| compound | symmetry | method | total energy with respect to the P-4m2 structure [meV per atom] |
|---|---|---|---|
| ScNbO4 | I41/a | RPA@r2SCAN | -113.9 |